DFT results

compound  space group  functional  maximum refractive index over all polarization directions at a wavelength of 532 nm
monoclinic HfSnO4  P2/c, monoclinic  r2SCAN with the gap of HSE06, with independent particles  2.05
Y2Si3O3N4 melilite  -  r2SCAN with the gap of HSE06, with independent particles  2.04